* triclinic Al3GaIn2N6 (P1): DFT (PBE) (remark: doubtful: it includes the strain energy of another functional's geometry) E_mix (ref. InAl2N3 and InGa2N3, both Cmc21) 1.755 meV/atom